Calculated properties

gas-phase ligand-exchange reaction Ta(CH$_3$)$_3$Br$_2$ + Al(CH$_3$)$_3$ → Ta(CH$_3$)$_4$Br + Al(CH$_3$)$_2$Br by r²SCAN-D4//ωB97X-D3(BJ) (remark: not checked against measurements) → enthalpy of reaction at 298 K 19.5 kJ mol⁻¹
amorphous In-Ga oxide (In:Ga = 1:1), O atom (neighbours Ga at 1.87 Å (which has 4 O), Ga at 2.00 Å (5 O), In at 2.11 Å (4 O), In at 2.56 Å (5 O)), defect-free, quenched sample 5, 1 eV broadening, energy scale calibrated to ZnO's measured peak by r²SCAN with half a core hole (remark: not checked against measurements; a learned potential made the glass) → O K-edge absorption cross section at the 1st of 3 peaks 0.78 Mb, σ$_{peak}$ (O K-edge, 2nd of 3 peaks) 0.82 Mb, σ$_{abs}$ at the 3rd of 3 O K-edge peaks 1.09 Mb
zinc-blende GeSi, substitutional Mg impurity at the Si site, ordered host lattice, charge-neutral defect, N↑ − N↓ = 2 by PBEsol (partly with r²SCAN force constants) + T-matrix (remark: not checked against measurements; leaves out scattering by the defect's spin or reorientation; the change in the bonds probably reaches beyond the atoms calculated; rough, as its electronic state depends on the k-points; the real, disordered material conducts heat much less well) → lowest resonant phonon-scattering frequency, sharp or broad, from the scattering phase shifts 1.8 THz
W(CH$_2$)(CH$_3$)$_5$* dissociation into W(CH$_3$)$_5$* and CH$_2$* on W(110) by optB88-vdW//rev-vdW-DF2 (remark: the same calculation in rev-vdW-DF2 missed its lab check) → E$_{TS}$ − E$_{IS}$, with the adsorbed reactant as initial state 0.11 eV
amorphous In-Ga-Zn oxide (In:Ga:Zn = 1:3:6), O atom (bonded to 2 Ga and 1 Zn; 3.74 Å from the defect) at interstitial H (charge +1; as a hydroxyl; nearest metals Ga at 2.5 Å, Zn at 2.6 Å, In at 3.0 Å, Zn at 3.0 Å and Zn at 3.1 Å) by DFT (r2SCAN) (remark: such values missed their lab check; a learned potential made the glass) → NQCC C_Q for ¹⁷O 5.32 MHz, EFG tensor asymmetry 0.50
nitrogen-containing SiO$_2$ on the ±(0001) surfaces of 4H-SiC, C atom (bonded to 1 H at 1.11 Å and 3 Si at 1.88 to 1.91 Å; bonded to the added H; 0.6 Å into the 4H-SiC from the interface at the Si face (0001) of 4H-SiC) at Al on Si's site with added H (charge 0; 1.5 Å into the 4H-SiC from the interface at the Si face (0001) of 4H-SiC) in a stack by HSE06 ΔSCF (remark: atoms' shifts narrowly missed their lab check; one small model of the interface) → change in the same atom's C 1s binding energy on introducing the defect 0.26 eV
amorphous In-Ga oxide (In:Ga = 1:5), O atom (bonded to 1 In and 2 Ga; 3.59 Å from the defect) at interstitial H (charge -1; as a hydroxyl; nearest metals Ga at 2.3 Å, Ga at 2.8 Å, Ga at 2.8 Å, Ga at 2.8 Å and Ga at 3.2 Å) by LAK on r²SCAN geometries (remark: such values missed their lab check; a learned potential made the glass; the structure isn't a minimum in HSE06; metals trap two of the electrons, and in HSE06 such forms are almost never as stable as charge +1) → NQCC C_Q for ¹⁷O 5.06 MHz
polar orthorhombic HfO$_2$ (space group Pca2_1) with 9.38% of the cations replaced by Sc and 9.38% by V, mechanically free, single Hf$_{26}$Sc$_3$V$_3$O$_{64}$ SQS, monodomain, long axis as 1, polarization as 3, sign of P taken from the fluorite reference by DFT (PBEsol) (remark: not checked against measurements) → elastic stiffness coefficient c44 (Voigt notation) 74 GPa, elastic stiffness coefficient c55 (Voigt notation) 30 GPa, elastic stiffness coefficient c66 (Voigt notation) 82 GPa
amorphous mixed oxide of indium, gallium and zinc in the atomic proportions 2:3:1, O atom (bonded to 1 In, 1 Ga and 2 Zn; 3.37 Å from the defect) at an O vacancy (charge +2; the missing O was bonded to 1 In, 1 Ga and 1 Zn; nearest metals Zn at 2.3 Å, In at 2.4 Å, Ga at 2.6 Å, In at 3.0 Å and In at 3.2 Å) by HSE06 on r²SCAN geometries (remark: such values missed their lab check; a learned potential made the glass; includes a lasting rearrangement of the glass; the sign means little, as η is near 1) → NQCC C_Q for ¹⁷O -3.35 MHz
V$_2$AlC in P6$_3$/mmc, no. 194, vacancy-mediated Ta diffusion, substitutional on the Al site, paired with V_Al by DFT (r2SCAN) (remark: not checked against measurements; activation energies built on it missed their lab check) → migration energy in the (001) plane 1.36 eV, energy of the highest solute–vacancy exchange transition state above the lowest-energy solute–vacancy pair 1.36 eV
ZrC in Fm$\bar{3}$m, no. 225, B in an interstitial position, energetically preferred site, B with 3 C and 1 Zr neighbors, B$_2$H$_6$ as the B source, H$_2$ released by DFT (r2SCAN) (remark: not checked against measurements) → E$_{sol}$ (no ZPE) 2.67 eV, solution energy E$_{sol}$ including zero-point energy 2.35 eV
vitreous LaAlO$_3$, one He atom by PBE0-D3(BJ) on r²SCAN+rVV10 geometries (remark: not checked against measurements; a learned potential made the glass; in some cells the top is approximate, as no saddle converged) → median permeation barrier over 5 cells (highest point on the lowest-barrier path through the glass, relative to the free gas) 1.18 eV